DFT results

We ran DD-PBE0 on HSE06 geometries on an Y-on-Zr substitution complexed with a Ta-on-Zr substitution in monoclinic ZrO2 (charge -1, spin 1/2, about C1 symmetry, nucleus: Zr with 7 O at 2.01 to 2.31 Å, 3.93 Å from the atom with the most spin) (remark: not checked against measurements) and found that its ⁹¹Zr nuclear quadrupole coupling constant (NQCC) is -28.2 MHz.